First-principles data

Crystal  Functional  Remark  Energy of adsorption from the free atom (negative for stable adsorption) [eV]
lone W adatom on the Al-alloyed Cu(100) surface, with Al in 25% of top-layer sites  r²SCAN+rVV10  this method missed its lab check on metal adatoms; the adatom is metastable, as it's lower once it enters or rearranges the surface; functionals disagree on its spin; the added element's arrangement is assumed  -3.549